ScCu2GaO4 in P-3m1, +0.8% uniaxial strain along [0001] by PBEsol => calculated band gap 1.0 eV
Be₃Zn₃S₄Se₂ in Cm, under uniaxial strain of +1% in the [001] direction by PBE => volume 18 Å³ per atom
NiCdIn₈ in C222 by PBEsol => volume 24 Å³ per atom
Hf3ZrSe8, sheet by HSE03 => electron affinity 4.9 eV
Ba₃Ti₂SnO₉ in Cmmm, -3% equibiaxial strain in (001) by PBE (remark: doubtful) => mean electron mass 1.56 electron masses
Ba₂ZrSnO₆ in Fm3̄m by PBE => lattice constant a 8.417 Å, density 6.466 g/cm³, mean distance to the nearest neighbour 2.277 Å, shortest distance from Zr to its first shell of neighbours 2.108 Å, longest distance from Zr to its first shell of neighbours 2.108 Å
delta-molybdenum monocarbide by PW91+SOC => density of states within about 0.2 eV of the Fermi level 0.626 states/eV per atom, mean Fermi velocity 5.988 10⁵ m/s
AuCrS2 in P-3m1 by PBE => net moment 0.8 μB per atom